First-principles data

At the DD-RSH-CAM level, Cu$_{2}$ScLuO$_{2}$Te$_{2}$ (space group P4mm) shows a calculated band gap of 1.52 eV. At the r²SCAN level, MoTa$_{3}$GeP$_{3}$ (space group Amm2) shows a density of states within about 0.2 eV of the Fermi level of 0.234 states/eV per atom. According to r²SCAN, Ag$_{4}$TeS$_{7}$ (space group P1) has a mean electron effective mass of 0.53 m_e. At the r²SCAN level, Ga$_{4}$ScZr$_{2}$HfSb$_{4}$ (space group Imm2) shows a density of 7.445 g/cm³, a mean distance to the nearest neighbour of 2.849 Å, a lattice constant a of 5.616 Å, a lattice constant b of 5.616 Å, a lattice constant c of 16.57 Å and a mean distance from Sc to its 9 nearest neighbours of 2.989 Å.